Simulation summary

1. clean TiN(100), Mo(CO)6 adsorbed on a full inhibitor layer of butyltrihydroxysilane (bound by Si(nBu)(OH)3 → SiC4H11O3* + ½ H2; 5.6 per nm²), less one molecule per cell,, surface cell area 1.78 nm²: r²SCAN+rVV10 (remark: its electronic state is in doubt) shortest distance from the molecule's O to an inhibitor's H 2.53 Å, height of the precursor's Mo above the undisturbed layer's top heavy atom 1.9 Å, net Bader charge of the adsorbed molecule -0.03 e
2. fluorine-functionalized amorphous HfO2 at a coverage of 6.7 F/nm², reaction [C4H9S]* + Ru(tmm)(CO)3 → [C4H9S]Ru(tmm)(CO)2* + CO (Ru(tmm)(CO)3 = tricarbonyl(trimethylenemethane)ruthenium) at a full inhibitor layer of butanethiol (bound by BuSH + F* → C4H9S* + HF; 4.2 per nm²), cell footprint 1.19 nm², gas pressure set to 10 Pa: transition-state theory on r²SCAN+rVV10 (remark: not checked against measurements; an unconfirmed saddle; one patch of a glass that a learned potential made; the slab has a lower form; with estimated vibrations) Arrhenius activation energy of the reaction from the adsorbed state (250 °C) 2.30 eV, log10 of the prefactor of the reaction from the adsorbed state in s⁻¹ (250 °C) 12.7, log10 of the rate constant of the reaction from the adsorbed state in s⁻¹ (250 °C) -9.5, log10 of the reverse rate constant in s⁻¹ (250 °C) 9.0, log10 of the reaction probability per collision (250 °C) -21.5
3. Si(100)-(2×1), with one Cl on each dimer atom, reaction Cl* + Hf(NEtMe)4 → NEtMe* + HfCl(NEtMe)3 (Hf(NEtMe)4 = tetrakis(ethylmethylamido)hafnium), 1.18 nm² cell, gas at 10 Pa: transition-state theory on rev-vdW-DF2//r²SCAN+rVV10 (remark: this method missed its lab check on sticking probabilities; a lower path may exist; an electron probably moves on adsorption; crowded by its periodic images) log10 of the net rate per site in s⁻¹, ignoring competing reactions (150 °C) -13.8, log10 of the net rate per site in s⁻¹, ignoring competing reactions (250 °C) -12.2, log10 of the net rate per site in s⁻¹, ignoring competing reactions (350 °C) -11.0, log10 of the net rate per site in s⁻¹, ignoring competing reactions (450 °C) -10.1
4. bare tungsten(110), reaction Hf(NMe2)4 → Hf(NMe2)3* + NMe2* (Hf(NMe2)4 = tetrakis(dimethylamido)hafnium) at a full inhibitor layer of phenol (bound by phenol → C6H5O* + ½ H2; 2.7 per nm²), cell footprint 1.48 nm², gas pressure set to 10 Pa: transition-state theory on optB88-vdW//r²SCAN+rVV10 (remark: not checked against measurements; the product can fall back, so it assumes a further step that takes 1 s; with estimated vibrations) log10 of the net rate per site in s⁻¹, ignoring competing reactions (150 °C) -13.0, log10 of the net rate per site in s⁻¹, ignoring competing reactions (250 °C) -14.3, log10 of the net rate per site in s⁻¹, ignoring competing reactions (350 °C) -15.1
5. bare copper(111), hydridodimethylaluminium adsorbed on a full inhibitor layer of butanethiol (bound by BuSH → C4H9S* + ½ H2; 6.1 per nm²), surface cell area 1.48 nm²: r²SCAN+rVV10 (remark: not checked against measurements) molecular adsorption energy (negative if bound) -0.32 eV
6. amorphous MoO3 with 4.1 × 10¹⁴ OH/cm² (model of Mo native oxide), bis(ethylbenzene)molybdenum adsorbed, cell footprint 1.46 nm², gas pressure set to 10 Pa: transition-state theory on HSE06-D3(BJ)//r²SCAN+rVV10 (remark: not checked against measurements; one patch of a glass that a learned potential made) log10 of the equilibrium fractional coverage by the intact molecule, ignoring reactions (250 °C) 0.0
7. native-oxide model for ruthenium consisting of a disordered RuO2 layer on Ru(0001) with 3.8 OH per square nanometre, reaction Zr(NMe2)4 → C8H23N4Zr* + H* (by C-H scission; Zr(NMe2)4 = tetrakis(dimethylamido)zirconium), surface cell area 1.57 nm²: RPBE//r²SCAN+rVV10 (remark: not checked against measurements; its electronic state is in doubt; one patch of a glass that a learned potential made) reaction energy (from the separated reactants to the adsorbed products) -0.22 eV
8. amorphous Al2O3 with 7.2 F per nm², reaction Ru(PhEt)(Et-chd) → Ru(PhEt)* + Et-chd (Ru(PhEt)(Et-chd) = (1-ethyl-1,4-cyclohexadiene)(ethylbenzene)ruthenium), 1.11 nm² cell, gas at 10 Pa: transition-state theory on r²SCAN+rVV10 (remark: this method missed its lab check on sticking probabilities; a higher saddle may lie on the way; a lower path may exist; crowded by its periodic images; one patch of a glass that a learned potential made; the saddle may be that of another motion; the slab has a lower form) log10 of the net rate per site in s⁻¹, ignoring competing reactions (150 °C) -12.3, log10 of the net rate per site in s⁻¹, ignoring competing reactions (250 °C) -8.9, log10 of the net rate per site in s⁻¹, ignoring competing reactions (350 °C) -7.3, log10 of the net rate per site in s⁻¹, ignoring competing reactions (450 °C) -6.2
9. a-Si3N4 with 4.3 NH2/nm² and 4.3 NH/nm², reaction [C8H17O3P]H* + Ru(EtCp)2 → [C8H17O3P]Ru(EtCp)* + EtCpH (Ru(EtCp)2 = bis(ethylcyclopentadienyl)ruthenium) at a full inhibitor layer of octylphosphonic acid (bound by OctPO3H2 + NH2* → PC8H18O3* + NH3; 4.3 per nm²), less one molecule per cell,, surface cell area 1.16 nm²: optB88-vdW//r²SCAN+rVV10 (remark: not checked against measurements; its edge-sharing tetrahedra may be unusually reactive; one patch of a glass that a learned potential made; the reference layer relaxed to a lower form; the slab has a lower form) reaction energy (from the separated reactants to the adsorbed products) 0.67 eV
10. amorphous TiO2 with 4.1 OH/nm², reaction O-H* + TiCl4 → O-TiCl3* + HCl at a full inhibitor layer of acetylacetone (enol) (bound by Hacac + OH* → C5H7O2* + H2O; 2.0 per nm²), surface cell area 1.46 nm²: rev-vdW-DF2//r²SCAN+rVV10 (remark: not checked against measurements; from a constrained structure, not a true saddle; one patch of a glass that a learned potential made; the products lie above the transition state) transition-state energy (relative to the separated reactants) -0.54 eV, shift of the transition-state energy by the inhibitor (inhibited less uninhibited surface, each at its best site) 0.26 eV
11. bare NiAl(110), reaction MoF6 → MoF5* + F*, 0.92 nm² cell, gas at 10 Pa: transition-state theory on rev-vdW-DF2//r²SCAN+rVV10 (remark: this method missed its lab check on sticking probabilities; a higher saddle may lie on the way; a lower path may exist; other bonds change too; the adsorbed molecule has a nearly broken bond) Arrhenius activation energy of the reaction from the adsorbed state (250 °C) 0.03 eV, log10 of the rate constant of the reaction from the adsorbed state in s⁻¹ (250 °C) 12.6
12. bare ruthenium(0001), reaction Ru(EtCp)2 → C14H17Ru* + H* (by C-H scission; Ru(EtCp)2 = bis(ethylcyclopentadienyl)ruthenium) at a full inhibitor layer of (dimethylamino)trimethylsilane (bound by SiMe3(NMe2) → SiC5H14N* + ½ H2; 1.9 per nm²), cell footprint 1.57 nm², gas pressure set to 10 Pa: transition-state theory on optB88-vdW//r²SCAN+rVV10 (remark: not checked against measurements; from a constrained structure, not a true saddle; the inhibitors move aside, over an unknown barrier; the top may be a constrained point on the way into the layer; with estimated vibrations) log10 of the rate constant of the reaction from the adsorbed state in s⁻¹ (250 °C) 7.7, log10 of the reverse rate constant in s⁻¹ (250 °C) 8.3